Simulation summary

r²SCAN predicts that O-terminated diamond (110) contacted by CrB has a specific interface energy γ_i of -0.53 J/m^2.
r²SCAN predicts that crystalline HfTiN2 on amorphous ZrO2 with 4.5 O/nm² between them (remark: a learned potential made the glass) has a work function Φ of the detached electrode of 6.089 eV.
r2SCAN with HSE06 band edges predicts that LaPt2 on 6H-SiC(0001) (remark: this method failed its lab check) has an n-SBH of 1.55 eV and a p-SBH of 1.36 eV.
r2SCAN+rVV10 with HSE06 band edges predicts that I-42d AgInTe₂ (001) covered by Pm-3m VTc (100) (remark: this method failed a lab check: a barrier's change between two metals on one substrate) has an n-SBH of 0.41 eV and a p-SBH of 0.39 eV.